B-phase VO2
functional: r2SCAN
mass per unit volume: 4.07 g/cm^3
formation energy ΔEcp relative to the most competing phases: -12 meV atom⁻¹
cohesive energy: 6.09 eV/atom
density of states at the Fermi energy: 0.30 per eV per atom
experiment: density 4.05 g/cm³ (VO2(B)); VO2 (monoclinic, P21/c): cohesive energy 5.9241 eV per atom (0 K)